Computed values

Within optB88-vdW, YZrBi (P4/nmm) is found to have a volume of 27 Å3/atom.
Within HISS+SOC, KCdSbCl6 (P312, No. 149) (under biaxial strain of -3% in the (0001) plane) is found to have a lowest zone-center optical phonon frequency (negative if imaginary) of 28.93 1/cm.